Computed values

| Compound | Space group | Theory | Electron effective mass [m_e] |
|---|---|---|---|
| monoclinic Cd2Zn6S6TeSe | Pm | PBEsol | 0.13 |
| tetragonal calcium chromate (CaCrO4) | I41/amd | TPSS | 1.46 |